AlBa2S5Sc in Cmc21 by r2SCAN+rVV10 and r2SCAN => average LO phonon energy 33 meV
Li4P2Sr in R-3m by r²SCAN => average LO phonon energy 37 meV